Task: estimate the r2SCAN+rVV10 result for a hafnium silicate (101)/potassium oxide (110) junction.
Answer: work of separation per unit area 2.58 J/m², d_min (film–substrate) 1.94 Å and interface dipole potential step ΔV 2.74 eV

Q: What does r2SCAN with HSE06 band edges give for a film of NbCrN on β-Ga2O3(010) (remark: this method failed its lab check)?
A: The E_c − E_F at the interface is -0.03 eV and the E_F − E_v at the interface is 4.21 eV.

Q: What does r2SCAN+rVV10 with HSE06 band edges give for the AuIn2(111)/ML arsenene junction (remark: this method failed a lab check: a barrier's change between two contacts, against spectra)?
A: The E_c − E_F at the interface is 0.689 eV and the E_F − E_v at the interface is 1.416 eV.

Task: estimate the r2SCAN with HSE06 band edges result for a film of pentavanadium trisilicide on aluminum nitride (10-10) (remark: this method failed its lab check).
Answer: E_c − E_F at the interface 2.74 eV and E_F − E_v at the interface 2.86 eV

Q: What does r²SCAN give for ScRh3 on CdSe(0001)?
A: The specific interfacial energy is -0.09 J/m².

Q: What does r2SCAN+rVV10 with HSE06 band edges give for MgAl2S4 on ZrSe3?
A: The ΔE_c (MgAl2S4 relative to ZrSe3) is 1.643 eV.

Task: estimate the r²SCAN result for crystalline CrNi deposited on amorphous zirconia (remark: a learned potential made the glass; this method failed its lab check).
Answer: effective work function 4.162 eV

Q: What does r2SCAN+rVV10 with HSE06 band edges give for the InGaAs2(112) [zincblende (110)]/AlInP2(100) [zincblende (110)] heterojunction, coincidence cell 3 (remark: not checked against measurements)?
A: The ΔE_v (InGaAs2 relative to AlInP2) is 0.80 eV and the ΔE_c (InGaAs2 relative to AlInP2) is -0.83 eV.

Task: estimate the r2SCAN with HSE06 band edges result for K on AlGaAs2(110) (remark: this method failed a lab check: a barrier's change between two contacts on one III–V crystal; this method failed a lab check: a barrier's change between two nitrides or other such compounds on Si or Ge).
Answer: E_c − E_F at the interface 0.78 eV and E_F − E_v at the interface 0.96 eV

Task: estimate the r2SCAN with hybrid band edges result for gallium nitride covered by amorphous Y0.8Ta0.2O1.7 (remark: a learned potential made the glass; this method failed a lab check: barrier for electrons).
Answer: ΔE_c (Y0.8Ta0.2O1.7 relative to GaN) 1.481 eV

Q: What does r²SCAN give for largely disordered Ba3Ru deposited on amorphous hafnium oxide, interfacial oxygen 2 nm⁻² (remark: a learned potential made the glass; this method failed its lab check)?
A: The effective work function is 3.362 eV.

Q: What does HSE06 with spin–orbit coupling give for the interface of MgSSe (Se fraction 0.1875) with gallium arsenide grown on GaAs(110)?
A: The ΔE_v (MgS0.8125Se0.1875 relative to GaAs) is -2.347 eV, the theoretical band gap of MgS0.8125Se0.1875 is 4.115 eV and the theoretical band gap of GaAs is 1.304 eV.

Q: What does r2SCAN+rVV10 give for gold(001)/gallium nitride (10−10) (remark: this method failed its lab check)?
A: The interface separation energy is 1.63 J/m², the interfacial work of adhesion (bounded above by 2γ of the metal) is 1.63 J/m² and the equilibrium contact angle is 80 °.

Q: What does r2SCAN with HSE06 band edges give for a film of RuSb on InAlAs2(001) (remark: this method failed its lab check)?
A: The E_c − E_F at the interface is 0.62 eV and the E_F − E_v at the interface is 0.74 eV.

Task: estimate the r²SCAN result for C in place of Ge or Si at the interface of Ge on Si(110) (1.59×10¹⁴ per cm²).
Answer: site energy w.r.t. the main interface site (substitutional, bulk-like Si) 0.07 eV, ΔE vs. main interface site (Si site, atomic layer 5 of Si) 0.07 eV, substitutional impurity energy in the third atomic plane of silicon, referenced to the principal interface site 0.06 eV, solute energy relative to the main interface site (Si site, second atomic layer on the Si side) 0.00 eV, energy change on moving the impurity from the main interface site to a substitutional site in the first silicon atomic layer 0.07 eV and energy change on moving the impurity from the main interface site to a substitutional site in the first germanium atomic layer 0.25 eV

Q: What does r2SCAN+rVV10 with HSE06 band edges give for Pnma BaBr2(100) on R-3c Ba3W2O9(01-12)?
A: The ΔE_v (BaBr2 relative to Ba3W2O9) is 0.25 eV and the ΔE_c (BaBr2 relative to Ba3W2O9) is 0.52 eV.